formula, space group, system, theory, remark, "Zn impurity formation energy, referenced to bulk Zn and diamond [eV]"
NbC (niobium monocarbide), #225, C-site Zn (Zn(C)), optB86b-vdW on r2SCAN geometries, not checked against measurements, 3.19